First-principles data

HISS run on monoclinic hafnium(IV) oxide, N at the O position neighboring a vacant O site (NO–VO), on O bonded to 3 Hf at 2.08 Å on average and O bonded to 3 Hf at 2.08 Å on average, magnetization 0 μB per cell at charge +3 and 1 μB per cell at charge +2, not the lowest-energy form at charge +2 (remark: one charge is never the lowest (negative U); the host also self-traps holes; such values missed their lab check) finished: vertical luminescence energy for valence-band hole capture, initial defect charge +2 = 3.00 eV, vertical photoionization energy for hole emission from charge state +3 = 5.63 eV
PBE0-D3(BJ)//ωB97X-D3(BJ) run on post-reaction complex of the gas-phase protolysis SiF4 + CH3C(O)OH → SiF3OC(CH3)(O) + HF, multiplicity: singlet (remark: not checked against measurements) finished: relative enthalpy at 298 K (vs. separated reactants) = 17.7 kJ/mol
RPBE//r²SCAN+rVV10 run on fluorinated monoclinic ZrO2(-111) surface at a F coverage of 18.0 nm⁻², reaction Zr(CH3)2* + 2 F* → Zr vacancy + ZrF2(CH3)2(g) at a top Zr atom (originally bonded to 6 F; already out on the surface, 6.4 Å from its lattice site), restructured surface, 1.33 nm² supercell (remark: not checked against measurements; includes a rearrangement of the surface; the surface has many rebuilt forms, and lower ones may exist; the surface is metastable, as it has a lower form) finished: E_des(etch product) = -0.44 eV
ωB97X-D3(BJ) run on gaseous TeH(NiPr2)⁺, doublet, cation of: (diisopropylamido)hydridotellurium (remark: the ion is at best metastable) finished: zero-point vibrational energy = 5.541 eV